DFT results

At the DFT (r2SCAN) level, LaBC5 (space group I41md) shows a theoretical energy gap of 0.00 eV. According to hybrid DFT (HSE06), BaSrBi3 (space group Pnna) has a theoretical energy gap of 0.00 eV.